Simulation summary

| formula | space group | case | functional | remark | result |
|---|---|---|---|---|---|
| Mg2SiO4 (dimagnesium silicate) | Fd-3m, No. 227 | biaxially strained by +3% in the (110) plane | DFT-PBEsol | - | energy relative to the unstrained cell 19.38 meV/atom; mean in-plane stress, positive in tension 10.54 GPa |
| Cs2SeI4 | I4/mmm | +3% biaxial strain in the (001) plane | DFT (LDA) | - | volume 46.9 Å³ per atom |
| Sn2Ge3C | P3m1, No. 156 | - | DFT-PBEsol | - | elastic Debye temperature 298.4 K |
| Pb3HgSe2Te2 | P3m1, No. 156 | - | DFT-PBEsol | without LO-TO splitting | highest zone-center phonon frequency 159 cm⁻¹ |
| TiTa2Mo5 | I4/mmm, No. 139 | - | DFT-PBEsol | without LO-TO splitting | highest zone-center phonon frequency 282 cm⁻¹ |
| Ba2Ca2P2O | I4/mmm, No. 139 | - | DFT-PBEsol | - | volume 24.9 Å³ per atom |
| NbAgCu4 | F-43m | - | DFT (LDA) | - | volume 12.6 Å³ per atom |
| In6AlP4As3 | R3m | - | DSH+SOC | - | calculated smallest direct gap 1.100 eV |
| Hf3BN2 | Immm, No. 71 | biaxially strained by -0.75% in the (001) plane | CHGNet 0.3.0 (machine-learned potential) | - | volume 12.4 Å³ per atom |
| Ta2VSi2 | P4/mbm | - | DFT-HSE06 | - | formation energy -0.66 eV per atom |
| MgZr2Zn | P4/mmm, No. 123 | - | DFT-PBEsol | - | resistivity at 300 K 27.7 μΩ cm |
| Mg3BN3 | P63/mmc | -3% biaxial strain in the (0001) plane, other dimensions held | DFT (LDA) | - | calculated smallest direct gap 1.675 eV |
| Mo4AlGeC2 | P-6m2, No. 187 | - | r²SCAN+SOC | - | density of states within about 0.2 eV of the Fermi level 0.542 states/eV per atom |
| Ta2Pb | I4/mmm, No. 139 | - | DFT-PBEsol | - | volume 19.4 Å³ per atom |
| In5AsSb4 | Cm | - | PET-MAD-S 1.6+D3(BJ) (machine-learned potential) | - | formation energy -0.23 eV per atom |
| pyrite-type magnesium dioxide | - | biaxially strained by -4.5% in the (001) plane | DFT-HSE06 | without LO-TO splitting | highest zone-center phonon frequency 1013 cm⁻¹ |